First-principles data

Compound & Space group & System & Functional & Remark & Formation energy [eV] \\
\hline
YSc2AlN4 & C2/m & neutral Sc vacancy, 32-atom cell, from the pure elements & r2SCAN & - & 9.2 \\
CaO$_8$P$_2$Ti & C2/m & $\mathrm{V_{P}}^{×}$, relative to the pure elements, supercell of 36 atoms & HSE06 & - & 11.3 \\
In$_5$PtZr & P4/mmm & $\mathrm{C_{i}}^{×}$, relative to the pure elements, supercell of 28 atoms & r2SCAN & - & 2.7 \\
Pt9Cu2In & P4/mmm & neutral Pt vacancy (site 3 of 4), 24-atom cell, from the pure elements & vdW-DF3-opt1 & doubtful: it includes the strain energy of another functional's geometry & 1.7 \\
SSeZr & Pmn2$_1$ & $\mathrm{V_{S}}^{×}$ (site 2 of 2), relative to the pure elements, supercell of 24 atoms & LDA & doubtful: it includes the strain energy of another functional's geometry & 3.9 \\
KNaO$_4$Zn$_3$ & Cm & $\mathrm{V_{O}}^{×}$ (next to 2 Na and 2 Zn), relative to the pure elements, supercell of 27 atoms & PBEsol & - & 4.0 \\
Mg$_3$ScZn$_8$ & P3m1 & $\mathrm{Sc_{Zn}}^{×}$ (site 4 of 4), relative to the pure elements, supercell of 36 atoms & PET-OMat-S (machine-learned potential) & - & 0.4 \\
In5GaNAs5 & P1 & neutral As vacancy (site 4 of 5), 24-atom cell, from the pure elements & MACE-MPA-0+D3(BJ) (machine-learned potential) & - & 1.8 \\
PtRu$_2$W & P4/mmm & $\mathrm{V_{Pt}}^{×}$, relative to the pure elements, supercell of 32 atoms & r²SCAN-L & doubtful: it includes the strain energy of another functional's geometry & 3.3 \\
Ca$_2$S$_4$Sn & Pbam & $\mathrm{H_{i}}^{×}$, relative to the pure elements, supercell of 28 atoms & MACE-MPA-0 (machine-learned potential) & - & 0.1 \\
matlockite-type BaClF & P4/nmm & $\mathrm{Ba_{i}}^{×}$, relative to the pure elements, supercell of 24 atoms & PBEsol & - & 5.6 \\
CaMgSb$_2$ & Pmmn & $\mathrm{H_{i}}^{×}$, relative to the pure elements, supercell of 32 atoms & r2SCAN & doubtful: the cells may differ in a second way, such as a distortion that only some of them made, so their differences needn't come from the stated change & 0.7 \\
Li2TlI3 & P-4m2 & neutral Tl vacancy, 48-atom cell, from the pure elements & r2SCAN & - & 2.3 \\
Zn2GeO4 & R-3 & neutral O vacancy (site 3 of 4), 42-atom cell, from the pure elements & HSE06 & - & 4.0 \\
Co$_3$CuNi$_2$S$_8$ & R3m & $\mathrm{Cu_{Ni}}^{×}$ (6-fold site), relative to the pure elements, supercell of 28 atoms & LDA & doubtful: it includes the strain energy of another functional's geometry & 1.0 \\
CNaNpO$_5$ & Pmn2$_1$ & $\mathrm{V_{O}}^{×}$ (site 4 of 4), relative to the pure elements, supercell of 32 atoms & MS1 & doubtful: it includes the strain energy of another functional's geometry & 4.5 \\
ordered Hf$_{0.5}$Zr$_{0.5}$Au & P4mm & $\mathrm{V_{Au}}^{×}$ (next to 8 Au, 2 Hf and 4 Zr), relative to the pure elements, supercell of 32 atoms & r2SCAN & - & 2.0 \\
Ba$_2$CuF$_6$ & Cmce & $\mathrm{V_{F}}^{×}$ (12-fold site), relative to the pure elements, supercell of 36 atoms & PBEsol & - & 3.4 \\
CuSb$_5$Ti$_{10}$ & C2 & $\mathrm{V_{Ti}}^{×}$ (6-fold site), relative to the pure elements, supercell of 32 atoms & r²SCAN+D3(BJ)-ATM & - & 1.7 \\
Al$_3$CoNi$_2$Ru$_2$ & R3m & $\mathrm{V_{Ru}}^{×}$ (14-fold site), relative to the pure elements, supercell of 32 atoms & PBEsol & - & 0.9 \\
ordered ZnS$_{0.25}$Te$_{0.75}$ & Amm2 & $\mathrm{V_{S}}^{×}$, relative to the pure elements, supercell of 32 atoms & PBEsol+D3 & doubtful: it includes the strain energy of another functional's geometry & 4.2 \\
AuCa$_2$Pd$_3$ & R$\bar{3}$m & $\mathrm{V_{Ca}}^{×}$, relative to the pure elements, supercell of 24 atoms & rMS-RPBEl & - & 1.8 \\
alpha-BiO$_5$PbV & - & $\mathrm{Vac_{V}}^{×}$, relative to the pure elements, supercell of 32 atoms & HSE06 & - & 14.0 \\
BaNb$_5$O$_8$ & P4/m & $\mathrm{Ar_{i}}^{×}$, relative to the pure elements, supercell of 28 atoms & r²SCAN+D3(BJ)-ATM & doubtful: it includes the strain energy of another functional's geometry & 6.9 \\
CdAl2SnO6 & R3 & neutral Al vacancy (site 1 of 2), 40-atom cell, from the pure elements & PBEsol & - & 11.7 \\
BFe$_6$Ge$_2$ & P$\bar{6}$2m & $\mathrm{Fe_{Ge}}^{×}$, relative to the pure elements, supercell of 27 atoms & PET-OMat-S (machine-learned potential) & - & 0.8 \\
Pd3SbO8 & R-3m & neutral O vacancy (next to 2 Pd and 1 Sb), 24-atom cell, from the pure elements & PBEsol & - & 1.7 \\
HfIn$_4$Pd$_5$ & P4/mmm & $\mathrm{V_{In}}^{×}$ (next to 6 In and 8 Pd), relative to the pure elements, supercell of 40 atoms & MS1 & doubtful: it includes the strain energy of another functional's geometry & 1.8 \\
Hf2RuGe2 & P4/mbm & neutral Hf-on-Ru antisite, 30-atom cell, from the pure elements & SevenNet-0 (machine-learned potential) & - & 0.5 \\
AlC$_2$MoNb$_2$ & P3m1 & $\mathrm{Mo_{Al}}^{×}$ (next to 6 Al, 3 Mo and 3 Nb), relative to the pure elements, supercell of 48 atoms & r²SCAN+SOC & doubtful: it includes the strain energy of another functional's geometry & 1.4 \\
FeGaAl & I4mm & neutral Fe vacancy, 27-atom cell, from the pure elements & HSE06 & doubtful: it includes the strain energy of another functional's geometry & 1.1 \\
Al$_3$Pt$_4$SiSr$_2$ & C222 & $\mathrm{Si_{i}}^{×}$, relative to the pure elements, supercell of 30 atoms & PBEsol & - & 1.4 \\